Calculations on the reaction OH* + OctPO3H2 → C8H18O3P* + H2O (with further changes of bonds; OctPO3H2 = octylphosphonic acid) on amorphous HfO2 with 6.7 OH per nm² (2.39 nm² cell) with optB88-vdW//r2SCAN+rVV10 (remark: not checked against measurements; one patch of a glass that a learned potential made; other bonds change too) yield a reaction energy between isolated reactants and isolated products of -2.57 eV.
With r2SCAN+rVV10, we obtain for the reaction Ru(EtCp)* + H2 → RuH* + EtCpH on Si(100)-(2×1), with one H on each dimer atom, carrying the product of Si-H* + Ru(EtCp)(dmpd) → Si-Ru(EtCp)* + Hdmpd (slab cell with a surface area of 1.18 nm²) (remark: not checked against measurements; other bonds change too; the reference surface relaxed to a lower form) a ΔEr for forming the adsorbed products from the non-interacting reactants of -1.08 eV, a reaction energy between isolated reactants and isolated products of 1.35 eV and a product desorption energy of 2.43 eV.